Computed values

crystal, space group, theory, calculated band gap [eV]
Fr2CeAg2Te4 (francium cerium silver telluride), C2/m, HSE06 hybrid DFT, 0.75